Computed values

crystal; space group; case; functional; remark; result
amorphous InGaZnO4 generated with a cooling rate of 270 K/ps; -; "O atom (neighbours Zn at 1.87 Å (which has 3 O), Ga at 1.94 Å (5 O), In at 2.18 Å (6 O), Ga at 2.20 Å (5 O); 2.79 Å from the defect) at an O vacancy (charge +2; the missing O was bonded to 1 Ga and 2 Zn; nearest metals Zn at 2.2 Å, Zn at 2.4 Å, Ga at 2.5 Å, Ga at 2.7 Å and Ga at 2.7 Å)"; LAK on r²SCAN geometries; "such values missed their lab check; a learned potential made the glass; includes a lasting rearrangement of the glass"; "¹⁷O quadrupole coupling C_Q (eQV_zz/h) 0.80 MHz; ηQ 0.79"
ScPtP; No. 62; r2SCAN structure, axes b < a < c; r²SCAN with spin–orbit coupling + Boltzmann transport with a constant relaxation time; "the same calculation in r2SCAN missed its lab check on Hall coefficients for a constant mean free path; its Fermi surface is small, so slight doping could change this greatly"; "weak-field ordinary Hall coefficient at 295 K with the magnetic field along the a axis 65.4 ×10⁻¹⁰ m³/C; 295 K ordinary Hall coeff. (low field, B along b, − for electrons, + for holes) 34.9 ×10⁻¹⁰ m³/C; ordinary Hall coefficient R0 in the low-field limit (T = 295 K, H ∥ c, negative for electrons) -54.5 ×10⁻¹⁰ m³/C; ordinary Hall coefficient R0 in the weak-field limit at 295 K, averaged over directions (negative for electron-like carriers) 15.3 ×10⁻¹⁰ m³/C"
α-cristobalite SiO2(101) with 4.9 Q³ silanols per nm²; -; ordered monolayer of the silanetriol C12H25F3O3Si (O-H* + R-Si(OH)3 → O-Si(OH)2R* + H2O, R = 12,12,12-trifluorododecyl), 2.45 molecules per nm², 1 per cell; rev-vdW-DF2; "this kind of calculation missed its lab check; such tilts were far too large; the silanes aren't cross-linked"; tail-group tilt (from surface normal) 61 deg
gas-phase dissociation Hf(MeCp)(NMe2)3 → Hf(NMe2)3 + MeCp; -; -; ωB97M-V//ωB97X-D3(BJ); not checked against measurements; dissociation energy at 0 K 4.42 eV
reaction Ru(acac)(CO)* → Ru(acac)* + CO* on Ru/Si-terminated CsCl-type RuSi(110); -; acac: acetylacetonate; RPBE//rev-vdW-DF2; this method puts whole depositions too far uphill; energy of reaction with all species adsorbed separately -0.34 eV
amorphous In-Ga-Zn oxide (In:Ga:Zn = 3:1:1); -; "O atom (bonded to 3 In; to 4 In without the defect; 3.31 Å from the defect) at an O vacancy (charge +2; the missing O was bonded to 3 In and 1 Ga; nearest metals Ga at 2.1 Å, In at 2.5 Å, In at 2.5 Å, In at 2.7 Å and In at 3.3 Å)"; r²SCAN; "such values missed their lab check; a learned potential made the glass"; "¹⁷O quadrupole coupling C_Q (eQV_zz/h) 4.26 MHz; ηQ 0.86"
O interstitial in amorphous In-Ga-Zn-O (In:Ga:Zn = 1:3:6); -; at a site where it rests at charge 0 as a peroxide ion, with O bonded to Zn at 1.96 Å, Zn at 1.98 Å, and O bonded to Zn at 2.01 Å, Zn at 2.07 Å, Fermi level at the conduction band minimum, against ½O2; HISS; "a learned potential made the glass; not checked against measurements, and a related check on crystals missed; one site in one model"; defect formation energy, q = -2 -2.38 eV
electron-attachment-induced fragmentation of vapor-phase Si(O)H2 into SiH2⁻ and neutral O; -; -; PBE0-D3(BJ)//ωB97X-D3(BJ); not checked against measurements; thermochemical reaction threshold ΔE(0 K) 4.91 eV
gaseous CBrI3; -; name: bromotriiodomethane; binary-encounter-Bethe (BEB) theory on Hartree-Fock orbitals with an ωB97M-V threshold; not checked against measurements; "maximum total EI cross section 20.8 Å²; incident electron energy at maximum ionization cross section 58 eV"
isolated system of one neutral cobalt atom and one neutral rubidium atom; -; lowest electronic state found, relative to the separate atoms; scalar-relativistic ωB97M-V; not checked against measurements; "interaction energy at a separation of 2 Å 1.265 eV; interaction energy at a separation of 2.2 Å 0.281 eV; interaction energy at a separation of 2.4 Å -0.313 eV"
reaction Ta(CH3O)* + H* → Ta* + CH3OH* on N-terminated ε-TaN(10-11); -; -; RPBE//rev-vdW-DF2; only an estimate, as no saddle converged; activation energy relative to the separately adsorbed reactants 3.30 eV
bare Cu(100); -; ordered monolayer of the carboxylic acid C11H5F17O2 (R-COOH → RCOO* + ½ H2, R = 1H,1H,2H,2H-perfluorodecyl), 2.25 molecules per nm², 1 per cell; r²SCAN+rVV10 on rev-vdW-DF2 geometries; "this kind of calculation missed its lab check; such changes were mostly too negative"; work function change upon coating 0.12 eV
Si DB backed by three N atoms near the interface of Si3N4 with the polar faces of GaN; -; 1.0 Å into the amorphous Si3N4 from interface 2, the N face, (000-1), of GaN against Si3N4, total charge 0, reaction: Si-H → bare Si + H on a nearby anion; RPBE + transition-state theory with a kT/h prefactor; "one path at one site in one model; the bonds that change differ from those named; not checked against measurements"; "log10 kf (kf in s⁻¹, ZPE-corrected) at 125 °C -8.9; log10 kf (kf in s⁻¹, ZPE-corrected) at 400 °C 0.2; log10 of the ZPE-corrected reverse rate constant in s⁻¹ at 125 °C 8.9; log10 of the ZPE-corrected reverse rate constant in s⁻¹ at 400 °C 10.8"
subsurface interstitial F under the Mo(110) surface; -; 1.8 F atoms/nm², most stable site 2.15 to 4.3 Å deep; rev-vdW-DF2; this method missed its lab check on pure metals; "absorption energy of fluorine with respect to gaseous HF minus half a molecule of H2 (negative values are exothermic) 3.92 eV; energy relative to adsorbed F 5.27 eV"
amorphous TiO2 with 4.1 OH/nm²; -; "reaction [C2H5O]* + Hf(NMe2)4 → NMe2* + [C2H5O]Hf(NMe2)3 (Hf(NMe2)4 = tetrakis(dimethylamido)hafnium) at a full inhibitor layer of ethanol (bound by EtOH + OH* → C2H5O* + H2O; 4.1 per nm²), less one molecule per cell,, 1.46 nm² cell"; r²SCAN+rVV10; "not checked against measurements; one patch of a glass that a learned potential made"; reaction energy including product desorption, relative to the separated reactants 0.02 eV
the aqueous cleavage of the Si-O bond of SiF3-OSi(CH3)3 (a cluster model of a silylated oxide or low-k film) by F⁻; -; 3 further explicit waters, etchant at 1 mol/L, associative path; LC-ωPBE-D3(BJ)/SMD//B3LYP-D4; "this method missed its lab check; the change with temperature is unreliable"; log10(k_Eyring/s⁻¹) per bond at 80 °C with 1 mol/L etchant 5.6
Si–N bond cleavage in the silicon nitride cluster model Si(NH2)2F-NHSiH3 by two HF molecules in aqueous solution; -; 3 further explicit waters, etchant at 1 mol/L, its parts already together, associative path; ωB97M-V/C-PCM//B3LYP-D4; this method missed its lab check; "Gibbs free energy change at 25 °C from the separated reactants to transition state 4 (in which 2 H transfers occur) -59.8 kJ/mol; G(INT4, adduct) − G(separated reactants) at 25 °C -77.9 kJ/mol; ΔG(TS5, Si-N breaking) at 25 °C relative to separated reactants -59.9 kJ/mol; Gibbs free energy of the product complex relative to the separated reactants at 25 °C -142.4 kJ/mol"
Pca2₁ ZrO2 with 6.25% Er on cation sites, compensated by vacancies on 1.56% of O sites; -; (111) film at +2% biaxial strain, one quasi-random Zr30Er2O63 cell, single domain, axis 1 the long one and 3 along the polarization as counted from fluorite; r²SCAN; not checked against measurements; "elastic stiffness constant C44 71 GPa; elastic stiffness constant C55 42 GPa; elastic stiffness constant C66 82 GPa"
unsupported 6-cation-layer (010) slab cleaved from ferroelectric o-Hf0.5Zr0.5O2 (Pca21); -; polar axis c, Hf and Zr in alternate planes, with 1 H2O taken up on each face per 27 Å² cell; HSE06 on r²SCAN+rVV10 geometries; the same calculation in r2SCAN+rVV10 missed its lab check; "surface energy per unit area (mean of both faces, relative to the crystal and free H2O at 0 K) 0.78 J/m²; binding energy per adsorbed H2O relative to the pristine film (negative for favorable binding) -1.740 eV"
β-Ga2O3(010) slab with a fluorinated surface holding 11.6 F per nm²; -; reaction Ga(C2H5)* + F* + C2H6(g) → Ga(C2H5)2* + HF(g) at a top Ga atom (originally bonded to 3 F and 2 O), 1.37 nm² cell; HSE06-D3(BJ)//r²SCAN+rVV10; "not checked against measurements; a state may be metastable; the surface is metastable, as it has a lower form"; energy change on ligand uptake 1.90 eV
(111) SrTiO3/CaTiO3 perovskite SL; -; 2 and 2 cation planes in turn, stress-free, space group P1, pseudocubic axes a ≤ b ≤ c, single domain at 0 K and fixed strain; r²SCAN+rVV10 with PBEsol's Born charges and ε∞; "this method missed its lab check; a very soft mode makes the permittivity uncertain normal to the layers; functionals disagree over twofold along one direction; functionals disagree on whether it's polar; the cell is polar, so this may be a frozen ferroelectric's response; omits the quantum motion that keeps real SrTiO3 non-polar"; "mean static relative permittivity 1470; out-of-plane static relative permittivity 2470; static dielectric constant along a 1190; static εr along b 1450; c-axis static dielectric constant 1760"
amorphous gallium zinc oxide with an atomic Ga:Zn ratio of 1:2; -; "Zn atom (neighbours O at 1.90, 1.97, 2.01 and 2.07 Å; nearest metal Ga at 2.74 Å; 2.32 Å from the defect) at interstitial H (charge 0; as H on metal; nearest metals Zn at 1.8 Å, Zn at 2.3 Å, Zn at 2.4 Å, Ga at 2.7 Å and Ga at 2.8 Å)"; r²SCAN; "a learned potential made the glass; the structure isn't a minimum in HSE06; this form is never the stable one in HSE06"; "Ns↑ − Ns↓ in the atom's PAW sphere -0.003 electrons; l = 1 projected spin population in the atom's PAW augmentation sphere -0.002 electrons; d spin density integrated over the atom's PAW sphere 0.008 electrons"
amorphous oxide with a metal composition of In:Ga:Zn = 1:1:2; -; "O atom (neighbours Ga at 1.86 Å (which has 4 O), Zn at 1.97 Å (4 O), In at 2.04 Å (5 O); 3.13 Å from the defect) at an O vacancy (charge 0; the missing O was bonded to 1 In and 2 Ga; nearest metals Ga at 1.5 Å, Ga at 1.6 Å, In at 2.3 Å, Zn at 3.1 Å and Ga at 3.4 Å), 1 eV broadening, energy scale calibrated to ZnO's measured peak"; r²SCAN with a full core hole; "not checked against measurements; a learned potential made the glass"; "O K-edge absorption cross section at the 1st of 2 peaks 1.00 Mb; O K-edge XAS intensity at the top of peak 2 of 2 (as a cross section) 0.49 Mb"
copper dialuminide (CuAl2); No. 140; unsupported nanowire of diameter 1.72 nm with its axis along [001], made, 78 atoms per repeat, as Al52Cu26; r²SCAN; not checked against measurements; "E − E_bulk per atom at 0 K 0.296 eV/atom; excess energy per unit nominal surface area at 0 K 1.42 J/m²"
Al(CH2CHCH2)(CH3) on Al/Co-terminated CoAl(110); -; -; rev-vdW-DF2; this method missed its lab check; formation energy referenced to solid Al and gas-phase CH4 and H2 1.27 eV
intermediate local minimum on the potential energy surface of the gas-phase protolysis TiBr4 + N2H4 → Ti(NH2NH)Br3 + HBr; -; singlet, whose only reacting bonds are the old H-N and the new Ti-N; ωB97X-D3(BJ); -; "scissile Ti–Br bond distance 4.22 Å; bond order (Mayer) of the Ti–Br bond broken on going from reactants to products 0.04; scissile H–N bond distance 1.08 Å; bond order (Mayer) of the H–N bond broken on going from reactants to products 0.78; distance between the Ti and N atoms that become bonded in the reaction 2.05 Å; Mayer bond order (MBO) of the Ti–N bond created during the reaction 1.29"
amorphous oxide with a metal composition of In:Ga:Zn = 1:2:1; -; "O atom (bonded to 2 In and 1 Ga; 2.63 Å from the defect) at an O vacancy (charge +2; the missing O was bonded to 2 In and 1 Ga; nearest metals Ga at 2.0 Å, In at 2.0 Å, In at 2.9 Å, In at 3.4 Å and Ga at 3.5 Å)"; r²SCAN; "not checked against measurements; a learned potential made the glass; includes a lasting rearrangement of the glass; without the cell's charged background, about 0.2 eV higher per unit of positive charge; with the core hole its sign may differ"; "O 1s binding energy shift in the initial-state approximation, relative to the O mean in the pristine film 0.10 eV; O 1s binding energy shift in the initial-state approximation, relative to the same atom without the defect -0.03 eV"
baddeleyite-type hafnium oxide; -; F at an interstitial site neighboring H at an interstitial site, net spin 1 μB at charge -1 and 0 μB at charge -2, in a metastable form at charge -2; r²SCAN; "one charge is never the lowest (negative U); the pair isn't bound at some charges; one charge would lose its carrier to a band; such barriers missed their lab check, and real ones can be far lower"; classical electron-capture energy barrier from the crossing of the configuration-coordinate curves, initial charge -1 0.32 eV
isolated system of one neutral aluminum atom and one neutral silicon atom; -; lowest electronic state found, relative to the separate atoms; scalar-relativistic LDA; not checked against measurements; "interaction energy at a separation of 1.5 Å 6.267 eV; interaction energy at a separation of 1.6 Å 3.225 eV; interaction energy at a separation of 1.8 Å -0.395 eV; interaction energy at a separation of 2 Å -2.088 eV; interaction energy at a separation of 2.2 Å -2.933 eV"
gas-phase reaction AlEt3(thf) → AlEt3 + THF; -; thf: tetrahydrofuran; PBE0-D3(BJ); this method missed its lab check; "BDE_298 92.8 kJ/mol; molar reaction entropy Δ_rS_m at 298 K and 1 bar 174 J/(mol K)"
Li2Ni12P7; No. 174; r2SCAN structure; HSE; -; "ballistic conductance per unit area across the (0001) plane 0.519 ×10¹⁵ S/m²; ballistic conductance per unit area across the (10-10) plane 0.301 ×10¹⁵ S/m²; ballistic conductance per unit area across the (11-20) plane 0.302 ×10¹⁵ S/m²; ballistic conductance per unit area across the (10-11) plane 0.482 ×10¹⁵ S/m²"
cristobalite-like germanium diselenide; No. 122; C-for-Ge substitution, in the growth that favours it most, with chemical potentials relative to the elements of 0 eV for C and -0.9 eV for Ge; r²SCAN+rVV10 with HSE06 band edges; not checked against measurements; "defect formation energy at the valence band maximum (q = +2) 3.16 eV; defect formation energy at the valence band maximum (q = 0) 2.47 eV; defect formation energy at the valence band maximum (q = -1) 4.75 eV; defect formation energy at the valence band maximum (q = -2) 6.52 eV; midgap formation energy 2.47 eV"